Calculated properties

orthorhombic Al3PN2(110) surface (Cmc2_1), film 15.1 angstroms in thickness
functional: HSE06 hybrid DFT
ionization energy: 6.25 eV